DFT results

Formula; System; Theory; Remark; Bader charge on Ni in the ground state [e]; Final-state Bader charge of Ni, including the core-hole charge [e]
bare NiSi(010), in the setting Pnma, whose b is the shortest axis; "surface Ni atom (bonded to H and 4 Si, and to Si of the adsorbate; 0.2 Å above the adsorbate-free surface's top heavy atom) beside intact adsorbed SiH4, coverage 0.89 per nm²"; r2SCAN on r2SCAN+rVV10 geometries; "the thin slab distorts; the surface is metastable, as it has a lower form; at best metastable, as a reacted form is lower"; -0.43; -0.04
bare NiAl(110); "surface Ni atom (bonded to 6 Al and 4 Ni, and to Al of the adsorbate; 0.2 Å below the adsorbate-free surface's top heavy atom) beside intact adsorbed Al(NMe2)3, coverage 1.08 per nm²"; r2SCAN on r2SCAN+rVV10 geometries; -; -2.35; -1.60